Calculated properties

NbNi2Si2 (I4/mmm), (001) surface by RPBE => hydrogen adsorption energy calculated with the RPBE functional -0.49 eV, oxygen adsorption energy calculated with the RPBE functional -0.56 eV, hydrogen adsorption energy minus oxygen adsorption energy calculated with the RPBE functional 0.07 eV